Calculated properties

| compound | space group | case | method | result |
|---|---|---|---|---|
| tetragonal YFeCoGe2 | I-4m2, #119 | - | DFT-r2SCAN | density of states at the Fermi energy 0.31 per eV per atom |
| Al4TiO8 | C2/m | V on Ti's site | r2SCAN with HSE06 band edges | PL band width W(300 K) for hole capture by the 0 state 0.70 eV |